Calculated properties

With r²SCAN molecular dynamics, we obtain for the recoil ejection of W from the surface of W(110), with half a layer of O in threefold hollows (2×1) (kick along the outward normal to the W atom, which has 10 W-W and 1 W-O bonds to the surface and lies 1.20 Å below the highest atom, 1.13 nm² cell at 0 K, one trajectory after a recoil of 11.22 eV) a kinetic energy of the W along the normal (at 162.68 fs) of 1.18 eV, a kinetic energy of the W along the normal (at 210.68 fs) of 0.78 eV and a kinetic energy of the W along the normal (at 270.68 fs) of 0.59 eV.